Calculated properties

HSE06 gives Ba2Al3Si [No. 187] a DOS near EF (about ±0.2 eV) of 0.481 states/eV per atom.
r2SCAN gives BeZn3O4 [No. 121] a V/N of 10.3 A^3/atom.